Sc2NO (R-3m), Zr substituting for Sc, 1 in 26 | optB88-vdW | density of states within about 0.4 eV of the Fermi level 0.272 states/eV per atom
orthorhombic Ga3 Ge2 Pt1 Sc2 Y1 (Amm2), neutral Ge vacancy (V_{Ge}), cell size N_atoms = 36 | DFT-r2SCAN | density of states within about 0.4 eV of the Fermi level 0.391 states/eV per atom
tetragonal Ag1 Sn5 Sr2 (I4mm), substitutional Ga impurity at the Sn site (Ga_{Sn}) (8-fold site), substitution level 1/20 | r2SCAN+SOC | density of states within about 0.4 eV of the Fermi level 0.373 states/eV per atom
tetragonal Ir1 Ru1 Si2 Y1 (I-4m2), neutral Y vacancy (V_{Y}), cell size N_atoms = 25 | DFT-r2SCAN | density of states within about 0.4 eV of the Fermi level 0.377 states/eV per atom
Hf3Co2Zn3 (P31m), neutral N interstitial, 24-atom cell | DFT-PBEsol | density of states within about 0.4 eV of the Fermi level 0.637 states/eV per atom
tetragonal Ba1 Ir4 Si4 (I4/m), substitutional Al impurity at the Si site (Al_{Si}), substitution level 1/12 | DFT (LDA) | density of states within about 0.4 eV of the Fermi level 0.286 states/eV per atom
rhombohedral Ag3 Cu2 (R-3m) | r2SCAN+rVV10 | density of states within about 0.4 eV of the Fermi level 0.279 states/eV per atom
Pd3AuSb8 (R-3), Bi substituting for Sb (next to 1 Au, 2 Pd and 1 Sb), 1 in 16 | DFT (LDA) | density of states within about 0.4 eV of the Fermi level 0.377 states/eV per atom